formula & space group & system & functional & result & lab value \\
\hline
HfZr5C3N3 & #156 & - & MACE-MPA-0 (machine-learned potential) & lowest optical phonon at the zone centre (negative if imaginary) 68.84 cm⁻¹ & - \\
Ti2GeC & #160 & - & HSE & lowest optical phonon at the zone centre (negative if imaginary) 121.8 cm⁻¹ & - \\
CsBrCl2 & #166 & - & vdW-DF2 & lowest optical phonon at the zone centre (negative if imaginary) 65.10 cm⁻¹ & - \\
RbLiH2I4 & #23 & - & r²SCAN & lowest optical phonon at the zone centre (negative if imaginary) 23.56 cm⁻¹; mean electronic relative permittivity 3.266; long-wavelength refractive index (mean over directions) 1.807 & - \\
K4IBrCl2F4 & #38 & -1.5% equibiaxial strain in (001) & GGA-PBEsol & lowest optical phonon at the zone centre (negative if imaginary) 40.78 cm⁻¹; mean electronic relative permittivity 2.716; long-wavelength refractive index (mean over directions) 1.648 & - \\
HfZr2MoN4 & Pmmm & - & GGA-PBEsol & lowest optical phonon at the zone centre (negative if imaginary) -110.4 cm⁻¹ & - \\
HfFeIrIn & #216 & +1.2% equibiaxial strain in (110) & GGA-PBEsol & lowest optical phonon at the zone centre (negative if imaginary) 152.9 cm⁻¹ & - \\
In2Ga2BAs5 & I-4m2 & +3% uniaxial strain along [110] & GAM & lowest optical phonon at the zone centre (negative if imaginary) 45.08 cm⁻¹ & - \\
GeGaAsSe & P3m1 & - & rev-vdW-DF2 & lowest optical phonon at the zone centre (negative if imaginary) 56.64 cm⁻¹ & - \\
thortveitite-type Sc2Si2O7 & - & +3% equibiaxial strain in (100) & r²SCAN & lowest optical phonon at the zone centre (negative if imaginary) 141.5 cm⁻¹; mean electronic relative permittivity 3.335; long-wavelength refractive index (mean over directions) 1.826 & unstrained Sc2Si2O7 (thortveitite, C2/m): refractive index 1.809 (single crystal, at 589 nm, greatest principal value) \\
In2GaAlP3Sb & #8 & ε_biax = +2% in the (001) plane, all other strains zero & r²SCAN & lowest optical phonon at the zone centre (negative if imaginary) 64.99 cm⁻¹ & - \\
InPS3 & #71 & - & GGA-PBEsol & lowest optical phonon at the zone centre (negative if imaginary) 19.55 cm⁻¹; mean electronic relative permittivity 8.417; long-wavelength refractive index (mean over directions) 2.901 & - \\